Computed values

- C7 Si6 Ti1 (R3m), +0.75% uniaxial strain along [0001]: DFT (PBEsol) harmonic average of the effective mass of holes over crystal directions 0.805 m0, E(ε) − E(0) 0.861 meV/atom, uniaxial tensile stress (negative in compression) 3.510 GPa
- gallium aluminum oxide (GaAlO₃) (R3c), +0.5% biaxial strain in the (0001) plane: PW91 harmonic average of the effective mass of holes over crystal directions 1.545 m0
- WMo3Te8 (Imm2), -0.5% uniaxial strain along [100]: rev-vdW-DF2 (remark: doubtful) harmonic average of the effective mass of holes over crystal directions 1.533 m0
- beta-gallium selenide (P6₃/mmc), +2.4% biaxial strain in the (0001) plane: DFT (r2SCAN) harmonic average of the effective mass of holes over crystal directions 0.200 m0; vs measured: unstrained GaSe (hexagonal, P63/mmc): hole mass = 0.2 m_e (along c)
- Hf2GeSiO8 (I-4): DFT (r2SCAN) (remark: doubtful) harmonic average of the effective mass of holes over crystal directions 1.512 m0
- m-lithium zirconate, +1% biaxial strain in the (001) plane: RPBE (remark: doubtful) harmonic average of the effective mass of holes over crystal directions 1.520 m0
- S1 Se5 Zr3, atomically thin sheet: revTPSS harmonic average of the effective mass of holes over crystal directions 0.199 m0
- brannerite-type zinc metavanadate (C2/m), -3.6% uniaxial strain along [010], other dimensions held: DFT (PBEsol) harmonic average of the effective mass of holes over crystal directions 1.157 m0, E(ε) − E(0) 12.60 meV/atom, uniaxial tensile stress (negative in compression) -9.942 GPa
- Cd1 Mo1 O6 Te1, atomically thin sheet, +1% biaxial strain in its plane: DFT (LDA) (remark: doubtful) harmonic average of the effective mass of holes over crystal directions 2.464 m0
- TiSnSi2O8 (P3), at 4 GPa: optB88-vdW harmonic average of the effective mass of holes over crystal directions 2.518 m0
- C2 Ge1 Si1 (P-6m2): PBE+D3(BJ) harmonic average of the effective mass of holes over crystal directions 0.523 m0
- lithium copper chloride (LiCuCl₂) (R-3m), at 6 GPa: PW91 harmonic average of the effective mass of holes over crystal directions 1.564 m0
- AuSbSSe (R3m), at 1 GPa: DFT (PBEsol) (remark: doubtful: the gap is so narrow that the bands may be inverted) harmonic average of the effective mass of holes over crystal directions 0.454 m0
- Pb4SSeTe2 (C2/m): DFT (PBEsol) (remark: doubtful) harmonic average of the effective mass of holes over crystal directions 0.106 m0
- S1 Se1 Sn1 (P-3m1), +1.5% biaxial strain in the (0001) plane, other dimensions held: r²SCAN+rVV10 harmonic average of the effective mass of holes over crystal directions 0.671 m0
- indium gallium oxide (InGaO₃) (Cm), +3% uniaxial strain along [001]: DFT (LDA) (remark: doubtful) harmonic average of the effective mass of holes over crystal directions 1.931 m0
- P2 Pt1 Se6 Sn1 (C2), +0.5% uniaxial strain along [001]: r²SCAN+rVV10 harmonic average of the effective mass of holes over crystal directions 1.975 m0
- cubic tungsten(VI) oxide, -3% uniaxial strain along [110], other dimensions held: vdW-DF-C09 (remark: doubtful) harmonic average of the effective mass of holes over crystal directions 1.610 m0
- cubic STO (Pm-3m), -1% uniaxial strain along [001]: vdW-DF (remark: doubtful) harmonic average of the effective mass of holes over crystal directions 1.225 m0
- C1 Cd1 Se1 Zr1 (P3m1): DFT (PBE) (remark: doubtful) harmonic average of the effective mass of holes over crystal directions 0.801 m0
- Mo3 S4 Se4 W1 (Pm), -1% biaxial strain in the (001) plane: rev-vdW-DF2 harmonic average of the effective mass of holes over crystal directions 1.013 m0, E(ε) − E(0) 3.213 meV/atom, ⟨σ∥⟩ (tension positive) -2.545 GPa
- C1 O6 Si2 (C2): PBE+D3 harmonic average of the effective mass of holes over crystal directions 2.778 m0
- copper zinc titanium sulfide (Cu₂ZnTiS₄) (I-42m): DFT (PBEsol) (remark: doubtful) harmonic average of the effective mass of holes over crystal directions 2.765 m0
- indium aluminum oxide (In₃AlO₆) (R3), +2.4% biaxial strain in the (10-10) plane: DFT (PBE) (remark: doubtful) harmonic average of the effective mass of holes over crystal directions 1.535 m0